Calculations on Pb₂Sn₂S₃Se [Pm] with PET-OMat-S (machine-learned potential) yield an E_form of -0.49 eV atom⁻¹.
Calculations on TiAuAl intermetallic [F4̄3m] with DFT (PBEsol) (remark: doubtful) yield a static dielectric constant κ of 29.2.
Calculations on beryllium zinc telluride (BeZn₂Te₃) [P3m1] (at 1 GPa) with G0W0+BSE yield an index of refraction n at a wavelength of 589 nm accounting for electron-hole attraction of 3.062.
With r2SCAN+rVV10, we obtain for strontium lead oxide (Sr₃PbO₄) [Amm2] an E_form of -2.59 eV atom⁻¹.